DFT results

We ran RPBE//rev-vdW-DF2 on the elementary step HCOOH* → HCOO* + H* on Rh(111) precovered with 1.3 cyclopentadienyl groups per nm² (1.57 nm² cell) and found that its barrier height from the adsorbed reactant to the transition state is 0.43 eV and its reverse Ea relative to isolated adsorbed products is 0.92 eV. When CH3CH2I* → C2H5* + I* on Ir(111) already carrying 2.9 × 10¹⁴ CH2CHCH2/cm² (1.03 nm² cell) is calculated with r2SCAN+rVV10//rev-vdW-DF2 (remark: the same calculation in rev-vdW-DF2 missed its lab check on clean surfaces' barriers; the program warned about an electronic state; the layer rearranges into a higher form than its reference, and a lower one may exist), the barrier height from the adsorbed reactant to the transition state is 0.45 eV, the reverse Ea relative to isolated adsorbed products is 1.90 eV and the ETS(covered) − ETS(clean), both relative to the gas phase is 0.65 eV. When the reaction CH2CH(CH2)NH* → CH2CH(CH2)N* + H* on Al-terminated NiAl(100) is calculated with RPBE//rev-vdW-DF2, the barrier height from the adsorbed reactant to the transition state is 1.76 eV. When the surface step Ru(acac)2(CO)2* → Ru(CH3C(O)CHC(CH2)O)(acac)(CO)2* + H* on a slab of Ru(10-15) carrying 5.9 preadsorbed Si atoms per nm² (1.69 nm² cell, acac: acetylacetonate) is calculated with rev-vdW-DF2 (remark: this method missed its lab check on clean surfaces' barriers), the barrier height from the adsorbed reactant to the transition state is 0.40 eV and the transition-state energy relative to the gas-phase reactant is -1.47 eV.